When LaPt3Al2 in Cmcm is calculated with r2SCAN meta-GGA, the density of states within about 0.4 eV of the Fermi level is 0.434 states/eV per atom.
When a substitutional indium impurity at the zinc site (InZn) (9-fold site) in Pt2Zn3Ge2 in P63/mmc (1 in 18) is calculated with optB86b-vdW, the density of states within about 0.4 eV of the Fermi level is 0.292 states/eV per atom.
When a (100) slab of Pt2Ni in I4/mmm (5.4 Å film) is calculated with MEAM (force field), the surface energy is 1.54 J/m².
We ran DFT (PBEsol) on Fe substituting for Zr in ZrV2O7 in Pa-3 (1 in 4) (remark: doubtful) and found that its substitution energy is 7.88 eV.
When a (110) slab of V5CoPt4 in P4/mmm (5.6 Å film) is calculated with r2SCAN meta-GGA, the work function is 4.74 eV.
When a neutral Cu vacancy in Ba2Sr2Cu in P4/mmm (30-atom cell, from the pure elements) is calculated with AM05, the formation energy is -0.48 eV.
When Ca2IrZn6 in P-3m1 is calculated with HSE06 hybrid DFT, the formation energy is -0.30 eV per atom.
We ran MACE-MPA-0 (machine-learned potential) on TiTaAlN in P-6m2 and found that its formation energy is -0.96 eV per atom.